{"compound": "Sn2Ge3", "space_group": "C2/m", "method": "PET-OMAD-S (machine-learned potential)", "formation energy [eV per atom]": 0.0}
{"compound": "monoclinic Lu3AgO6", "space_group": "P2/m", "method": "DFT (r2SCAN)", "formation energy [eV per atom]": -2.9}
{"compound": "HfNb3N4", "space_group": "Pmm2", "method": "MS0", "remark": "doubtful: it includes the strain energy of another functional's geometry", "formation energy [eV per atom]": -1.3}
{"compound": "orthorhombic TiGaSi", "space_group": "Cmcm", "method": "PET-OMAD-S (machine-learned potential)", "formation energy [eV per atom]": -0.6}
{"compound": "tetragonal Y6Pb3O2", "space_group": "I4/mmm", "method": "DFT (r2SCAN)", "formation energy [eV per atom]": -1.6}
{"compound": "Cs2Rb2OIBr", "space_group": "I4mm", "method": "DFT (PBEsol)", "formation energy [eV per atom]": -1.5}
{"compound": "MgCd2STe2", "space_group": "C2", "method": "DFT (r2SCAN)", "remark": "doubtful", "formation energy [eV per atom]": -0.7}
{"compound": "orthorhombic Ta3Nb3Ir2", "space_group": "Pmm2", "method": "DFT-LDA", "remark": "doubtful: it includes the strain energy of another functional's geometry", "formation energy [eV per atom]": -0.4}
{"compound": "tetragonal ScInGa2N4", "space_group": "I-4", "method": "PET-MAD-S 1.6 (machine-learned potential)", "formation energy [eV per atom]": -0.8}
{"compound": "orthorhombic Fe3Ni3Zn2C2", "space_group": "Fmmm", "method": "DFT-LDA", "remark": "doubtful: it includes the strain energy of another functional's geometry", "formation energy [eV per atom]": -0.1}
{"compound": "tetragonal TiMo2Cr", "space_group": "P4/mmm", "method": "MACE-MPA-0 (machine-learned potential)", "formation energy [eV per atom]": 0.0}
{"compound": "rhombohedral BaNiSn2", "space_group": "R-3m", "method": "DFT (r2SCAN)", "formation energy [eV per atom]": -0.5}